First-principles data

When In$_\text{i}$ in HfO$_{2}$ (space group Pca2$_{1}$) (lowest-energy structure on the migration pathway) is calculated with GGA-PBEsol (remark: a rival form or path lies close; not checked against measurements), the relaxation volume (charge +1, Fermi level at the valence band top) is 19.2 Å³ and the relaxation volume (charge +1, Fermi level at the conduction band bottom) is 21.0 Å³.

When Ag$_\text{Al}$ in wurtzite AlN (minimum-energy configuration at every charge state) is calculated with DD-r2SCAN (remark: not checked against measurements), the relaxation volume (charge -2, Fermi level at the valence band top) is 11.4 Å³, the relaxation volume (charge -2, Fermi level at the conduction band bottom) is -2.6 Å³, the slope of the formation energy with tensile biaxial strain in the (001) plane (charge -2, Fermi level at the valence band top) is -447 meV/% and the slope of the formation energy with tensile strain under uniaxial stress along [100] (charge -2, Fermi level at the valence band top) is -159 meV/%.

When Ti$_\text{Ni}$ in B2 NiAl is calculated with GGA-PBEsol (remark: not checked against measurements), the relaxation volume is 9.2 Å³, the local moment on the solute is 0.0 μB, the change in the total moment from the defect is 0.0 μB, the slope of the formation energy with tensile biaxial strain in the (001) plane is -69 meV/% and the slope of the formation energy with tensile strain under uniaxial stress along [100] is -21 meV/%.

When the (F$_\text{i}$–Mg$_\text{Ga}$) defect complex in alpha-GaN (minimum-energy configuration at every charge state) is calculated with r²SCAN (remark: not checked against measurements), the relaxation volume (charge 0) is 12.5 Å³, the slope of the formation energy with tensile biaxial strain in the (001) plane (charge 0) is -158 meV/%, the slope of the formation energy with tensile strain under uniaxial stress along [100] (charge 0, minimum over orientations) is -60 meV/% and the slope of the formation energy with tensile strain under uniaxial stress along [100] (charge 0, maximum over orientations) is -41 meV/%.

We ran HSE on the (H$_\text{i}$–F$_\text{i}$) defect complex in monoclinic ZrO$_{2}$ (space group P2$_{1}$/c) (minimum-energy configuration at every charge state) (remark: not checked against measurements) and found that its relaxation volume (charge 0) is 3.8 Å³, its slope of the formation energy with tensile biaxial strain in the (001) plane (charge 0) is 1 meV/% and its slope of the formation energy with tensile strain under uniaxial stress along [100] (charge 0) is 26 meV/%.

We ran DD-r2SCAN on the (O$_\text{i}$–N$_\text{i}$) defect complex in diamond cubic Si (space group Fd-3m) (minimum-energy configuration at every charge state) and found that its relaxation volume (charge -1, Fermi level at the valence band top) is 11.8 Å³, its relaxation volume (charge -1, Fermi level at the conduction band bottom) is 14.5 Å³, its slope of the formation energy with tensile biaxial strain in the (001) plane (charge -1, Fermi level at the valence band top, minimum over orientations) is -185 meV/%, its slope of the formation energy with tensile biaxial strain in the (001) plane (charge -1, Fermi level at the valence band top, maximum over orientations) is 94 meV/%, its slope of the formation energy with tensile strain under uniaxial stress along [110] (charge -1, Fermi level at the valence band top, minimum over orientations) is -147 meV/% and its slope of the formation energy with tensile strain under uniaxial stress along [110] (charge -1, Fermi level at the valence band top, maximum over orientations) is 66 meV/%.

We ran HSE on Nb$_\text{Si}$ in β-Si$_{3}$N$_{4}$ (space group P6$_{3}$/m) (minimum-energy configuration at every charge state) (remark: not checked against measurements) and found that its relaxation volume (charge 0) is 10.5 Å³.

When I on Ru's site in Ru (space group P63/mmc) is calculated with r²SCAN, the relaxation volume (216-site supercell) is 7.7 Å³, the distance from the defect atom to the nearest Ru atom is 2.72 Å and the Bader charge of the I defect atom is 0.02 e.

We ran DD-r2SCAN on Al$_\text{Ga}$ in beta-Ga$_{2}$O$_{3}$ (space group C2/m) (minimum-energy configuration at every charge state) (remark: not checked against measurements) and found that its relaxation volume (charge 0) is -3.2 Å³, its slope of the formation energy with tensile biaxial strain in the (001) plane (charge 0) is 58 meV/% and its slope of the formation energy with tensile strain under uniaxial stress along [100] (charge 0) is 12 meV/%.

When W on Ga's site in zinc-blende GaP (space group F-43m) (in its lowest form at each charge) is calculated with r²SCAN (remark: not checked against measurements), the relaxation volume (charge +1, Fermi level at the valence band top) is 4.8 Å³, the relaxation volume (charge +1, Fermi level at the conduction band bottom) is 1.7 Å³, the slope of the formation energy with tensile biaxial strain in the (001) plane (charge +1, Fermi level at the valence band top) is -30 meV/% and the slope of the formation energy with tensile strain under uniaxial stress along [110] (charge +1, Fermi level at the valence band top) is -15 meV/%.

We ran DD-r2SCAN on the (H$_\text{i}$–H$_\text{i}$) defect complex in 3C-SiC (space group F-43m) (minimum-energy configuration at every charge state) (remark: the pair may not be bound; not checked against measurements) and found that its relaxation volume (charge +2, Fermi level at the valence band top) is 4.6 Å³, its relaxation volume (charge +2, Fermi level at the conduction band bottom) is 4.0 Å³, its slope of the formation energy with tensile biaxial strain in the (001) plane (charge +2, Fermi level at the valence band top) is -91 meV/%, its slope of the formation energy with tensile strain under uniaxial stress along [110] (charge +2, Fermi level at the valence band top, minimum over orientations) is -89 meV/% and its slope of the formation energy with tensile strain under uniaxial stress along [110] (charge +2, Fermi level at the valence band top, maximum over orientations) is -8 meV/%.

When Zn$_\text{Cu}$ in Cu (space group Fm-3m) is calculated with GGA-PBEsol (remark: this method missed its lab check), the relaxation volume is 1.8 Å³, the slope of the formation energy with tensile biaxial strain in the (111) plane is -25 meV/% and the slope of the formation energy with tensile strain under uniaxial stress along [100] is -3 meV/%.

We ran r²SCAN on Lu_Al–Al_i defect pair in Al$_{3}$Lu (space group Pm-3m) (energetically most favorable configuration among those sampled) and found that its relaxation volume (108-site supercell) is 39.7 Å³.

We ran GGA-PBEsol on C$_\text{i}$ in BN (space group F-43m) (lowest-energy structure on the migration pathway) (remark: a rival form or path lies close; not checked against measurements) and found that its relaxation volume (charge 0) is 11.3 Å³.

We ran r²SCAN on off-center Cl on Rh's site in RhSi (space group Pnma) (remark: may depend on the cell's size) and found that its relaxation volume (192-site supercell) is 11.1 Å³, its distance from the defect atom to the nearest Si atom is 2.25 Å, its displacement of the Cl defect atom from the center of its site is 0.75 Å and its Bader charge of the Cl defect atom is -0.86 e.

When the (V$_\text{O}$–Si$_\text{Al}$) defect complex in theta-Al$_{2}$O$_{3}$ (minimum-energy configuration at every charge state) is calculated with DD-r2SCAN (remark: not checked against measurements), the relaxation volume (charge 0) is -2.7 Å³.